First-principles data

r2SCAN meta-GGA gives the H(i)–Va(Se) complex in 2H-tungsten(IV) selenide (2H polytype, at the measured lattice, charge +1, atom: Se with 3 W at 2.51 to 2.53 Å, 4.2 Å from the defect) a ground-state Bader charge of Se of -0.50 e and a change in Se Bader charge relative to the perfect crystal of 0.04 e.